Simulation summary

Crystal & Space group & Case & Functional & Remark & Highest zone-center phonon [cm⁻¹] \\
\hline
CdSnSSe & P-6m2, #187 & - & PBEsol+U & without LO-TO splitting & 221 \\
ScAgTe2 & P-42_1m, #113 & - & PBEsol & without LO-TO splitting & 201 \\
Ga5P3AsSb & R3m & - & GFN1-xTB (tight binding) & without LO-TO splitting & 341 \\
AgBi3O6 & P2/m & on the lattice of CuBi3O6 & PBEsol & without LO-TO splitting & 598 \\
BaZrN2 & P4/nmm, #129 & under 4 GPa & r2SCAN & without LO-TO splitting & 733 \\
BaNi2P2 & I4/mmm, #139 & under 4.5 GPa & AM05 & without LO-TO splitting & 368 \\
KIrSe2 & R-3m, #166 & - & r2SCAN & without LO-TO splitting & 216 \\
Ba3V2O8 & R-3m & - & r2SCAN & without LO-TO splitting & 872 \\
D019 WCo3 & P6_3/mmc, #194 & uniaxial [0001] strain of -3%, laterally clamped & EAM (force field) & without LO-TO splitting & 333 \\
1T-platinum diselenide & - & [11-20], [0001] shear strain component = +1.5% & r²SCAN+D3(BJ) & without LO-TO splitting & 228 \\
GeSi6C & P3m1, #156 & in the SnSi6C lattice & GFN1-xTB (tight binding) & without LO-TO splitting & 487 \\
Rb2PdF5 & P4/mmm & -2.4% biaxial strain in the (100) plane & PBEsol & without LO-TO splitting & 590 \\
CsLiSO4 (cesium lithium sulfate) & F-43m, #216 & - & PBEsol & without LO-TO splitting & 1105 \\
FeRh2In & Fm-3m, #225 & - & PBEsol & without LO-TO splitting & 212 \\
In2Pd3Zn & P4/mmm & - & HSE06 & without LO-TO splitting & 165 \\
MgHgZn2Se4 & P-4m2, #115 & (001) in-plane biaxial strain of -1.5% & r2SCAN & without LO-TO splitting & 328 \\